| Formula | Space group | System | Functional | Result |
|---|---|---|---|---|
| NaCdI3 | R-3 | - | HLE17 | calculated minimum direct energy gap 3.247 eV |
| MgHg3S4 | R3m | +2% uniaxial strain along [1-100] | r2SCAN | calculated minimum direct energy gap 0.293 eV |
| AgCN (silver cyanide) | R3m | -0.5% equibiaxial strain in (11-20) | GLLB-SC | calculated minimum direct energy gap 6.468 eV |
| TiSi3O8 | P2/m | +1.5% equibiaxial strain in (001) | r2SCAN | calculated minimum direct energy gap 1.604 eV |
| Mg6S4SeTe | Cm | - | HSE06 | calculated minimum direct energy gap 2.726 eV |
| InGa2AlAs4 | Pm | uniaxial [100] strain of +1.5%, laterally clamped | PBE0@PBE | calculated minimum direct energy gap 1.456 eV |
| NaInCr2O8 | C2/m | in the NaGaCr2O8 lattice | HSE06 | calculated minimum direct energy gap 3.954 eV |
| GaAl6Sb4As3 | R3m | +3% biaxial strain in the (0001) plane, other dimensions held | HSE06 | calculated minimum direct energy gap 0.779 eV; energy relative to the unstrained structure 21.62 meV atom⁻¹; direction-averaged in-plane stress σip (positive for tension) 4.061 GPa |
| Ag2ZnGeSe2Te2 | C2 | in the Ag2ZnSiSe2Te2 lattice | HSE06 | calculated minimum direct energy gap 0.646 eV |
| Mg3Zn2Se2Te3 | Imm2 | - | HSE06 | calculated minimum direct energy gap 2.652 eV |
| RbLi3S2 | C2/m | ε_biax = +2.25% in the (100) plane, all other strains zero | HSE06 | calculated minimum direct energy gap 4.030 eV; energy relative to the unstrained structure 3.367 meV atom⁻¹; direction-averaged in-plane stress σip (positive for tension) 1.255 GPa |
| AlGaS3 | Pmm2 | - | HSE03 | calculated minimum direct energy gap 2.682 eV |
| BaSrCd4O6 | C2/m | - | r2SCAN | calculated minimum direct energy gap 1.494 eV |
| HgCN2 (mercury(II) cyanamide) | P21/c | - | DD-r2SCANH | calculated minimum direct energy gap 3.811 eV; median optical excitation energy 8.502 eV |
| K2TiBr4I2 | C2/m | - | HSE06 | calculated minimum direct energy gap 2.473 eV |
| C28H12F4N4O2S2 | P-1 | at p = 3 GPa | SCAN0 | calculated minimum direct energy gap 1.565 eV |